First-principles data

TaWCo4 [#186], (10-10) surface plane, 8.1 Å film | r²SCAN+rVV10 | surface energy 3.53 J/m2
FeB-type zirconium monogermanide, (110) surface plane, 5.1 Å film | BEEF-vdW (remark: doubtful: it includes the strain energy of another functional's geometry) | surface energy 1.44 J/m2
Zr2FeIn [#123], (110) surface plane, 8.9 Å film | HSE06 hybrid DFT (remark: doubtful: it includes the strain energy of another functional's geometry) | surface energy 1.52 J/m2
NbW2Mo [#216], (110) surface plane, 9.0 Å film | HSE06 hybrid DFT (remark: doubtful: it includes the strain energy of another functional's geometry) | surface energy 3.33 J/m2
VRh8 [#139], (100) surface plane, 8.0 Å film | WC (remark: doubtful: it includes the strain energy of another functional's geometry) | surface energy 2.91 J/m2
MgY2Se3 [#139], (100) surface plane, 7.9 Å film | HSE12s (remark: doubtful: it includes the strain energy of another functional's geometry) | surface energy 0.91 J/m2
ordered In0.6Al0.4P [#8], (010) surface plane, 6.1 Å film | PET-MAD-S 1.6 (machine-learned potential) | surface energy 0.87 J/m2
Ca2LaIr [#62], (100) surface plane, 3.8 Å film | PET-MAD-S 1.6 (machine-learned potential) | surface energy 0.74 J/m2